Calculated properties

With LAK on r2SCAN geometries, we obtain for an O atom (bonded to 2 In and 1 Zn at 1.95 to 2.09 Å) in amorphous In-Zn oxide (In:Zn = 5:1) (defect-free, quenched sample 5) (remark: such values missed their lab check; a learned potential made the glass) a C_Q (e²qQ/h) of ¹⁷O of 4.24 MHz.
Calculations on an In atom (bonded to 6 O; 3.29 Å from the defect) at an O vacancy (charge +2; the missing O was bonded to 3 In and 1 Ga; nearest metals In at 2.2 Å, In at 2.3 Å, Ga at 2.4 Å, In at 2.5 Å and In at 3.3 Å) in amorphous In-Ga-Zn-O (In:Ga:Zn = 2:1:1) with LAK on r2SCAN geometries (remark: such values missed their lab check, which had only other elements; a learned potential made the glass; the sign means little, as η is near 1) yield a ¹¹⁵In nuclear quadrupole coupling constant (C_Q) of 168 MHz.
With PBEsol ΔSCF on r2SCAN+rVV10 geometries, we obtain for a C atom (bonded to O and 2 C, and to As of the surface) of intact adsorbed hexafluoroacetylacetone (enol) on clean (110) surface of In0.5Ga0.5As (adsorbed at an areal density of 0.69/nm²) (remark: its lab check passed, but had no case like this; the alloy is an ordered stand-in) a C 1s core ionization energy (relative to the vacuum level of the surface with no adsorbate, calibrated using one experimental peak) of 291.50 eV.
Calculations on an Al atom (bonded to 1 H at 1.69 Å and 4 O at 1.80 to 1.88 Å; bonded to the added H; 1.7 Å into the amorphous Al2O3 from the interface at the Ga face (0001) of Al0.25Ga0.75N) at interstitial H (charge -1; 0.3 Å into the amorphous Al2O3 from the interface at the Ga face (0001) of Al0.25Ga0.75N) in a stack of Al2O3/Al0.25Ga0.75N(0001) stack with HSE06 hybrid DFT (remark: one small model of the interface; the glass has partly ordered) yield an IAO-derived net atomic charge q(Al) in the ground state of 1.28 e.
With rev-vdW-DF2//r2SCAN+rVV10, we obtain for the removal of one surface atom as GaCl2(g) on initially bare GaAs(110), after adsorbing 13.3 Cl per nm² (1.35 nm² cell) (remark: not checked against measurements; a rebuilt layer, which a real surface needn't reach; an upper bound) a ΔE_removal at the most favorable site found, with any ligands drawn from the surface of 2.69 eV.
Calculations on the reaction IrCp(CO)2* → Ir(cyclo[CCHCHCHCH])(CO)2* + H* on Ir(111) with harmonic transition-state theory on rev-vdW-DF2 (remark: this method missed its lab check on barriers; an adsorbate's ring lies on the surface, and has nearly left its metal) yield a log10(k1/s⁻¹), forward step, T = 200 °C of 7.1, a log10(k1/s⁻¹), forward step, T = 300 °C of 8.2, a log10(k1/s⁻¹), forward step, T = 400 °C of 9.0 and a base-10 logarithm of the per-site reverse rate constant in s⁻¹ at 300 °C and unit coverages of 3.8.
With DFT-LDA, we obtain for rs-Al0.75Sc0.25N doped with 2.08 cation% Ca and 2.08 anion% O (fully relaxed Al35Sc12CaN47O supercell, one special quasi-random structure) (remark: the same calculation in HSE06 missed its lab check) a calculated bandgap (counting any defect levels) of 1.58 eV.
Calculations on polar orthorhombic (Pca21) Hf0.5Zr0.5O2 with Sr on 3.12% of the cation sites and W on 3.12% of the cation sites (stress-free, one quasi-random Hf15Zr15SrWO64 cell, uniform polarization reversal through the tetragonal structure) with GGA-PBEsol (remark: the same calculation in r2SCAN+rVV10 missed its lab check; probably an upper bound; real films switch at far lower fields) yield an Ec (intrinsic, max. path slope, forward) of 10.6 MV/cm and an Ec,int from the path's maximum slope, backward direction of 10.2 MV/cm.